First-principles data

| Compound | System | Method | Remark | Shortest tungsten-molybdenum distance [Å] | d_min(W-W) [Å] | Q_Bader of solute W [e] | GB expansion along the plane normal, referenced to the clean GB [Å] |
|---|---|---|---|---|---|---|---|
| W at the Σ7(321)[-111] symmetric tilt GB in bcc Mo | occupying Mo lattice sites, 5.38 solutes per nm² | r²SCAN | the solute's site lies off the boundary plane | 2.70 | 2.73 | -0.12 | 0.00 |